compound & space group & method & result \\
\hline
Ag3UCl2F6 & C2/m & r2SCAN+U & magnetic polarization J 0.049 T \\
MnNa2ScTe4 & P2/m & r2SCAN+rVV10 & magnetic polarization J 0.21 T; spin polarization at E$_{F}$ 83 % \\
CaTi$_{2}$O(PO$_{4}$)$_{2}$ & Pnma & r2SCAN+U & magnetic polarization J 0.13 T \\
SrPtOsO$_{6}$ & P312 & r²SCAN & magnetic polarization J 0.18 T \\
MnSiF$_{6}$·6H$_{2}$O & P$\bar{3}$ & r2SCAN+U+rVV10 & magnetic polarization J 0.23 T \\
C40 VSi$_{2}$ & P6$_{4}$22 & r²SCAN & magnetic polarization J 0.060 T; spin polarization at E$_{F}$ 16 % \\
Sc$_{8}$Ga$_{2}$Si & C2/m & r²SCAN & magnetic polarization J 0.11 T; spin polarization at E$_{F}$ 16 % \\
NaSr$_{3}$PtO$_{6}$ & R$\bar{3}$c & r²SCAN & magnetic polarization J 0.075 T; spin polarization at E$_{F}$ -95 % \\